DFT results

| crystal | case | method | remark | thermochemical threshold Eth(0 K) [eV] |
|---|---|---|---|---|
| gas-phase dissociative electron attachment e⁻ + Cr(acac)2 → Cr(acac)⁻ + acac | acac: acetylacetonato | r²SCAN-D4//ωB97X-D3(BJ) | not checked against measurements | 4.67 |